Simulation summary

At the r2SCAN+SOC level, a neutral vacancy on the sulfur sublattice in SnNi3S2Se2 in C2, No. 5 (32-atom supercell) shows a density of states within about 0.4 eV of the Fermi level of 0.796 states/eV per atom. At the HSEsol level, Fe substituting for Ir (site 5 of 5) in Nb5Ir7 in Pmm2 (1 in 14) shows a density of states within about 0.4 eV of the Fermi level of 0.622 states/eV per atom, a spin polarisation near the Fermi level of -0.72 %, a net spin moment of the cell of 4.471 μB and a largest spin moment on one atom of 3.277 μB. According to GGA-PBEsol, a tin dopant on an aluminum site in Cu2ZnAlSe4 in I-42m, No. 121 (substituted fraction x = 1/4) has a density of states within about 0.4 eV of the Fermi level of 0.433 states/eV per atom. According to SOGGA, Ag substituting for Mg in Sr2MgZn in Fm-3m (1 in 8) has a density of states within about 0.4 eV of the Fermi level of 0.806 states/eV per atom. At the r²SCAN level, Ca9In4N in P-1, No. 2 shows a density of states within about 0.4 eV of the Fermi level of 0.633 states/eV per atom. According to SOGGA, a neutral iridium-on-titanium antisite defect in Ti2IrAl3 in P63/mmc, No. 194 (36-atom supercell) has a density of states within about 0.4 eV of the Fermi level of 0.828 states/eV per atom, a net spin moment of the cell of 0.006 μB and a largest spin moment on one atom of 0.001 μB. At the mBEEF level, a nickel dopant on a cobalt site (site 3 of 3) in RuCo5Al6 in Cmmm, No. 65 (dopant: Ni, 5%) shows a density of states within about 0.4 eV of the Fermi level of 0.279 states/eV per atom. According to HSEsol, Y2Fe2In in P2/m, No. 10 has a density of states within about 0.4 eV of the Fermi level of 0.506 states/eV per atom. At the r2SCAN+rVV10 level, a molybdenum dopant on a hafnium site in Hf2NbPd9 in P4/mmm, No. 123 (substituted fraction x = 1/4) shows a density of states within about 0.4 eV of the Fermi level of 0.446 states/eV per atom, a spin polarisation near the Fermi level of 47.09 %, a net spin moment of the cell of 4.655 μB and a largest spin moment on one atom of 2.558 μB. According to GGA-PBEsol, a neutral nickel-on-zirconium antisite defect (site 3 of 3) in Zr5Ni2 in P-1, No. 2 (28-atom supercell) has a density of states within about 0.4 eV of the Fermi level of 1.093 states/eV per atom. At the GGA-PBEsol level, a neutral vacancy on the hafnium sublattice in HfNbN2 in Pbcm, No. 57 (32-atom supercell) shows a density of states within about 0.4 eV of the Fermi level of 0.340 states/eV per atom. At the GGA-PBEsol level, Ba2Mn2Rh2As3P in C2, No. 5 shows a density of states within about 0.4 eV of the Fermi level of 0.689 states/eV per atom and an energy of mixing from BaMnRhP2 and BaMnRhAs2 in the I-4m2 structure of 9.589 meV/atom.